*SiH2Br → *SiH2 + *Br over Mo(321) by RPBE//rev-vdW-DF2 => forward activation barrier from the adsorbed reactant 0.24 eV
N vacancy near the SiO2/Si3N4 interface, 3.1 Å into the amorphous Si3N4 from interface 1, at a site bonded to 3 Si by HSE (remark: one site in one model; a nearby site is lower; a lower state of another sort isn't counted; this method missed its lab check) => U_eff = E(q+1) + E(q−1) − 2E(q) at q = -1 1.40 eV
Ge3≡Ge• dangling bond near the GeO2/Ge(001) interface, 1.5 Å into the Ge from interface 2, total charge 0, reaction: Ge• + HF → Ge-F + H by LC-ωPBE (remark: one path at one site in one model; the released atom ends up bonded, not free; more than one step, with one saddle converged; not checked against measurements) => back-reaction barrier, E_b,rev 0.71 eV
HfSiO4 (space group I41/amd), vacancy of Si, net spin 2 μB at charge -2 and 1 μB at charge -3 by DD-r2SCAN + one-dimensional multiphonon theory with HSE06 coupling (remark: one charge is never the lowest (negative U); the spin is unsure; from an extrapolated curve; other routes probably dominate; such values missed their lab check badly, and real capture can be far faster) => direct non-radiative multiphonon capture cross-section for holes at room temperature, defect initially in charge state -3 4.3e-21 cm²
gas-phase reaction [ZnHMe]2 → 2 ZnHMe by a collision-limit estimate on ωB97M-V//PBE0-D3(BJ) (remark: not checked against measurements) => upper bound on log10(k∞/s⁻¹) at 200 °C 12.9
the gas-phase dissociative electron attachment e⁻ + Hf(NH2)2(NMe2) → Hf(NH2)2 + NMe2⁻ by B2GP-PLYP-D3(BJ)//ωB97X-D3(BJ) (remark: not checked against measurements; the spin-orbit correction may lower a closed shell slightly too much) => thermochemical threshold at 0 K 3.40 eV
clean (111) surface of copper, reaction [C2H3O2]* + AlMe2(OiPr) → Me* + [C2H3O2]AlMe(OiPr)* (AlMe2(OiPr) = isopropoxodimethylaluminium) at a full inhibitor layer of acetic acid (bound by AcOH → C2H3O2* + ½ H2; 6.7 per nm²), 1.48 nm² cell, gas at 10 Pa by transition-state theory on rev-vdW-DF2//r2SCAN+rVV10 (remark: not checked against measurements; a chelated product may be lower; from a constrained structure, not a true saddle; with estimated vibrations) => log10 of the net rate per site in s⁻¹ at 150 °C, ignoring competing reactions -4.6, log10 of the net rate per site in s⁻¹ at 250 °C, ignoring competing reactions -4.0, log10 of the net rate per site in s⁻¹ at 350 °C, ignoring competing reactions -3.6
cassiterite (SnO2), H interstitial (H_i), charge +1, no free-carrier scattering, 1e20 defects/cm³, averaged over directions by r2SCAN + T-matrix and Boltzmann transport (remark: this method missed its lab check on dopants that give free carriers; the defect's scattering is probably a little low) => κ_ph at T = 200 K 66.4 W m-1 K-1, κ_ph at T = 400 K 30.4 W m-1 K-1, κ_ph at T = 600 K 19.6 W m-1 K-1
the reaction Nb(N(CH3)2)* → Nb* + N(CH3)2* on Si-terminated NbSi2(10-12) by RPBE//rev-vdW-DF2 => forward activation barrier from the adsorbed reactant 1.29 eV
SiGe (F-43m) at a substitutional Ga doping level of 3.7×10²⁰ cm⁻³ (Si-site dopant fraction x = 1.56%), ordered alloy, periodic array of neutral dopants, at the undoped r2SCAN lattice, no spin-orbit coupling by TASK on r2SCAN geometries (remark: the same calculation in HSE06 missed its lab check) => calculated E_g(doped) − E_g(undoped), taken between host-like band edges -0.044 eV
gaseous HfCp(OMe)2, name: (cyclopentadienyl)dimethoxohafnium by binary-encounter-Bethe (BEB) theory on Hartree-Fock orbitals with an ωB97M-V threshold (remark: not checked against measurements; Hartree-Fock's electronic state may differ from DFT's) => total electron ionization cross section at 8 eV 0.663 Å², total electron ionization cross section at 10 eV 1.38 Å², total electron ionization cross section at 12 eV 2.51 Å², total electron ionization cross section at 15 eV 4.69 Å², total electron ionization cross section at 20 eV 9.30 Å², total electron ionization cross section at 30 eV 16.4 Å²
pseudomorphic Rh film on the bare TiC(100) surface by GGA-PBEsol (remark: the same calculation in r2SCAN+rVV10 missed its lab check on wetting) => wetting energy per atom for monolayer 1 (relative to unstrained bulk metal, negative if wetting is favorable) 0.51 eV, formation energy per atom of monolayer 2 relative to the unstrained bulk metal 0.42 eV, formation energy per atom of monolayer 3 relative to the unstrained bulk metal 0.08 eV, Δγ for the first monolayer, bulk-metal reference 0.87 J/m^2, E_b per atom at 1 ML vs. free atoms (positive = bound) 6.17 eV
In-Ga-Zn oxide (amorphous, 3:1:2 metal atomic ratio), Zn atom (bonded to 4 O; 2.46 Å from the defect) at interstitial H (charge -1; as a hydroxyl; nearest metals Zn at 2.5 Å, Ga at 2.9 Å, In at 2.9 Å, Ga at 2.9 Å and In at 3.0 Å) by HSE06 on r2SCAN geometries (remark: such values missed their lab check; a learned potential made the glass; it may ionize in a larger cell; metals trap two of the electrons, and in HSE06 such forms are almost never as stable as charge +1) => ⁶⁷Zn C_Q 25.3 MHz
wet-etch step in which aqueous OH⁻ cleaves GeH3-H at the Ge-H bond, 3 further explicit waters, etchant at 1 mol/L, associative path by ωB97M-V/SMD//B3LYP-D4 (remark: this method missed its lab check; in ωB97M-V/SMD it lies below a neighboring minimum, so is no barrier from that side) => first transition-state free energy referenced to the reactants at infinite separation (germanium–oxygen bond formation, 25 °C) 101.0 kJ mol⁻¹
InAs (F-43m) at a substitutional Cd doping level of 6.6×10²⁰ cm⁻³ (In-site dopant fraction x = 3.7%), periodic array of neutral dopants, at the undoped r2SCAN+rVV10 lattice, no spin-orbit coupling by TASK on r2SCAN geometries (remark: the same calculation in HSE06 missed its lab check) => calculated E_g(doped) − E_g(undoped), taken between host-like band edges -0.014 eV
Ta4N3 (space group No. 139), V_Ta-mediated Ni_Ta diffusion, an ordered alloy, rich limits set by the pure elements or spontaneous vacancies, ignoring other compounds by RPBE on r2SCAN geometries (remark: the same calculation in r2SCAN missed its lab check; diffusion in real samples may be far faster) => activation energy for diffusion including vacancy formation in the tantalum-rich limit 3.77 eV, activation energy for diffusion including vacancy formation in the nitrogen-rich limit 3.68 eV